Computed values

hexagonal La-Zn compound LaZn2 (space group P6/mmm) | PET-OMat-S (machine-learned potential) | lowest zone-center optical phonon frequency (negative if imaginary) 111.9 1/cm
MnPtGeSi (space group P21) | PET-OMat-S (machine-learned potential) | lowest zone-center optical phonon frequency (negative if imaginary) 84.79 1/cm
CaCuTiO4 (space group I4mm) | SevenNet-0 (machine-learned potential) | lowest zone-center optical phonon frequency (negative if imaginary) -262.8 1/cm
trigonal GaInSbAs (space group P3m1) | PET-MAD-S 1.6 (machine-learned potential) | lowest zone-center optical phonon frequency (negative if imaginary) 47.56 1/cm